Calculated properties

* Mo2MnGaN (P4/mmm, tetragonal): r2SCAN meta-GGA unscreened Drude plasma energy 4.63 eV, lowest bare plasma energy over all polarisations 3.90 eV, lowest plasmon energy 14.36 eV, localised surface plasmon Q factor (−ε1/ε2) for 633 nm light 0.06, solar absorptance αs (opaque) 40 %, daylight transmission at 10 nm thickness 22 %
* TaPd6Cu (P4/mmm, tetragonal): r2SCAN meta-GGA unscreened Drude plasma energy 4.22 eV, solar absorptance αs (opaque) 39 %, daylight transmission at 10 nm thickness 11 %, energy width ΔE of the hyperbolic window 0.00 eV, mean imaginary part of the interband dielectric function from 800 to 2500 nm 31
* Pd8Ga2P (P4/mmm, tetragonal): r2SCAN meta-GGA unscreened Drude plasma energy 3.59 eV, lowest bare plasma energy over all polarisations 3.07 eV, localised surface plasmon Q factor (−ε1/ε2) for 633 nm light 0.27, solar absorptance αs (opaque) 38 %, daylight transmission at 10 nm thickness 17 %, energy width ΔE of the hyperbolic window 0.00 eV
* HfTa2Fe3 (P4/mmm, tetragonal): r2SCAN meta-GGA unscreened Drude plasma energy 3.89 eV, lowest bare plasma energy over all polarisations 2.92 eV, lowest plasmon energy 20.42 eV, solar absorptance αs (opaque) 42 %, daylight transmission at 10 nm thickness 19 %, energy width ΔE of the hyperbolic window 0.00 eV